DFT results

Compound, Symmetry, Functional, V/N [Å³ per atom]
Mg2La4IrRh5Ga8, "Fmm2, no. 42", PBEsol, 19
HfRuPdGa, "I-4m2, no. 119", PET-OMAD-S (machine-learned potential), 15